* H-passivated Si(100)-2×1 surface made up of H–Si–Si–H dimers, band of the O-C stretch of CH3 bonded to O (mixed with the symmetric Hf-O stretch of O bonded to C and Hf; the higher in wavenumber of 2 such; one mode per cell) at the reacting site after the step Si-H* + Hf(OMe)4 → Si-Hf(OMe)3* + MeOH, cell area 1.2 nm²: rev-vdW-DF2 (remark: not checked against measurements; the product may have lower forms) infrared intensity (per cell, field normal to the surface) 95 km/mol
* amorphous InGaZnO₄ surface carrying 6.9 × 10¹⁴ OH/cm², band of the bend of OH bonded to two Zn (the lower in wavenumber of 2 such; one mode per cell) at the reacting site after the step O-HfCl3* + H2O → O-HfCl2(OH)* + HCl (earlier: HfCl4 binds at O-H and loses Cl as HCl), cell area 1.2 nm²: GGA-PBEsol (remark: not checked against measurements; one small patch, and a learned potential made the glass; other bonds also changed, which the equation doesn't show; the product may have lower forms; less sure, as it couples to atoms that were held) infrared intensity (per cell, field normal to the surface) 0.8 km/mol
* hydroxylated (101) face of α-cristobalite SiO₂ with 4.9 OH nm⁻² present as single silanols, band of the antisymmetric C-H stretch of CH3 bonded to C (one mode per cell) at the reacting site after the step Hf-O-H* + ZnEt2 → Hf-O-ZnEt* + C2H6 (earlier: HfCl4 binds at O-H and loses Cl as HCl, then H2O replaces the grafted group's Cl with OH, releasing HCl (three times)), cell area 1.6 nm²: GGA-PBEsol (remark: not checked against measurements; another conformer than in r2SCAN+rVV10; the product may have lower forms) infrared intensity (per cell, field normal to the surface) 0.5 km/mol
* bare Ru(0001), band of the C-O stretch of CO bonded to Ni and Ru (2 modes per cell) at the reacting site after the step Ni(CO)4 → Ni(CO)3* + CO*, 1.0 nm² cell: r2SCAN+rVV10 (remark: not checked against measurements; the product may have lower forms) infrared intensity (per cell, field normal to the surface) 130 km/mol
* bare Rh(111), band of the W-Cl stretch of Cl bonded to Rh and W (mixed with the Rh-Cl stretch of Cl bonded to Rh and W; one mode per cell) at the reacting site after the step WCl5 → WCl4* + Cl*, 1.0 nm² cell: rev-vdW-DF2 (remark: not checked against measurements; the product may have lower forms) infrared intensity (per cell, field normal to the surface) 0.7 km/mol
* bare Mo(110) surface, band of the antisymmetric stretch of H bonded to Mo and Si (mixed with the symmetric stretch of H bonded to Mo and Si; 2 modes per cell) at the reacting site before the step SiH3* → SiH2* + H* (earlier: SiH4 dissociates at its bond to H), cell area 1.1 nm²: rev-vdW-DF2 (remark: not checked against measurements) infrared intensity (per cell, field normal to the surface) 2.9 km/mol
* NH₂/NH-terminated β-Si₃N₄(0001) (6.0 NH₂ nm⁻², 6.0 NH nm⁻²), band of the C-N stretch of N bonded to C and Mo (mixed with the rock of CH3 bonded to C; skeletal bend at C bonded to three C and N; the lower in wavenumber of 2 such; one mode per cell) at the reacting site after the step N-H* + Mo(NtBu)2(NMe2)2 → N-Mo(NtBu)2(NMe2)* + HNMe2, cell area 1.5 nm²: GGA-PBEsol (remark: not checked against measurements; the product may have lower forms; rough, from few k-points) infrared intensity (per cell, summed over both in-plane directions) 260 km/mol
* hydroxylated alpha-Al₂O₃ (0001) carrying 15.3 × 10¹⁴ bridging OH/cm², band of the antisymmetric C-H stretch of CH3 bonded to Si (6 modes per cell) at the reacting site before the step O-SiMe3* + TiCl4 → O-TiCl3* + SiMe3Cl (earlier: SiMe3(NMe2) binds at O-H and loses NMe2 as HNMe2), cell area 1.4 nm²: GGA-PBEsol (remark: not checked against measurements) infrared intensity (per cell, field normal to the surface) 20 km/mol
* hydroxylated monoclinic HfO2(-111), with 2.3 terminal OH and 2.3 bridging OH per nm², band of the C-C stretch of CH bonded to two C and Hf (mixed with the bend of CH bonded to two C and Hf; the higher in wavenumber of 2 such; 4 modes per cell) at the reacting site after the step O-H* + HfCp2Cl2 → O-Hf(C5H5)2Cl* + HCl, 1.3 nm² cell: rev-vdW-DF2 (remark: not checked against measurements; the product may have lower forms) infrared intensity (per cell, field normal to the surface) 0.4 km/mol
* hydroxylated h-La₂O₃(0001) slab carrying 10.0 OH groups per nm², band of the bend of OH bonded to Hf and La (mixed with the bend of OH bonded to three La; one mode per cell) at the reacting site after the step O-H* + O-HfCl3* → (O)2HfCl2* + HCl (earlier: HfCl4 binds at O-H and loses Cl as HCl), cell area 1.2 nm²: GGA-PBEsol (remark: not checked against measurements; one of several forms of this termination; the product may have lower forms; rough, from few k-points) infrared intensity (per cell, summed over both in-plane directions) 98 km/mol
* Ge(111) with a chemisorbed hydrogen overlayer, band of the scissor of AsH2 bonded to Ge (one mode per cell) at the reacting site after the step AsH3(g) + H* → AsH2* + H2(g) (at a surface Ge atom), cell area 1.2 nm²: r2SCAN+rVV10 (remark: not checked against measurements; the product may have lower forms) infrared intensity (per cell, field normal to the surface) 1.0 km/mol